Computed values

Al3As2GaSb2 (space group Amm2); optB88-vdW (remark: doubtful: it includes the strain energy of another functional's geometry); enthalpy of mixing ΔH_mix from the Amm2 end members GaAl3As4 and GaAl3Sb4 33.62 meV atom⁻¹